Calculations on Ge2 Nb1 Si6 Ta2 W1 [I4mm, #107] with HSE (remark: doubtful) yield a TaWGeSi3–TaNbGeSi3 mixing energy (P4mm endmembers as reference) of -2.249 meV per atom.